Calculations on polar orthorhombic (Pca21) HfO2 with Al on 3.12% of the cation sites and Ta on 3.12% of the cation sites (stress-free, one quasi-random Hf30AlTaO64 cell, lowest unconstrained path found for polarization reversal in 32 formula units) with HSE06 on r2SCAN+rVV10 geometries (remark: not checked against measurements) yield a polarization reversal barrier of 54.9 meV per formula unit. Calculations on an ordered monolayer of the carboxylic acid C19H38O2 (R-COOH → RCOO* + ½ H2, R = octadecyl) on bare Mo(110) surface (3.58 molecules per nm², 1 per cell) with rev-vdW-DF2 (remark: this kind of calculation missed its lab check; a carboxylate has bent over, and binds through its carbon too) yield a monolayer thickness (top atom of the uncoated surface to top atom of the molecules, excluding H) of 16.0 Å.